interfacial diffusion of P at the Rh(111)/α-Al₂O₃(0001) coincidence interface with Al termination, lattices matched 3:1 by surface cells, in-plane rotation 30°, Al₂O₃ lattice strained to fit by -2.2% and -2.2% | PBEsol (remark: the same calculation in r2SCAN missed its lab check; an idealized interface; the cell's two interfaces act on each other across the thin layer) | P–V pair migration energy along [-101] (Rh sites): 0.95 eV | P–V pair migration energy along [1-21] (Rh sites): 0.95 eV | migration activation energy Em of interstitial(cy) P parallel to [-101]: 0.84 eV | migration activation energy Em of interstitial(cy) P parallel to [1-21]: 0.84 eV